Calculated properties

When InGaSc2N4 (indium gallium scandium nitride) (space group P-42m, no. 111) (cell parameters taken from InGaAl2N4) is calculated with SevenNet-l3i5+D3(BJ) (machine-learned potential), the elastic constant C44 is 42.03 GPa.
We ran MACE-MPA-0 (machine-learned potential) on CaAg5 (space group P6/mmm) and found that its elastic constant C44 is 23.62 GPa, its Poisson's ratio (Hill average) is 0.308, its longitudinal speed of sound in a polycrystal is 3.547 km/s, its transverse speed of sound in a polycrystal is 1.868 km/s and its elastic Debye temperature is 222.9 K.